DFT results

We ran r2SCAN on an extra Mn atom in hydrogenated amorphous silicon carbonitride (SiCN:H) with 39% H (charge +1, mean over cells' lowest sites) (remark: the glass is a bond-switching model) and found that its Bader charge of Mn is 1.14 e and its net spin moment is 4 μB.